Q: What does r2SCAN shifted to the HSE06 gap give for B-type thulium(III) oxide?
A: The refractive index at 589 nm (at 9° from a) is 1.94, the refractive index at 589 nm (nearly perpendicular to the ab plane) is 1.98 and the refractive index at 589 nm (along b) is 1.98.
In experiments on it, the refractive index is 2.015 (B-type, at 589 nm, only one index listed).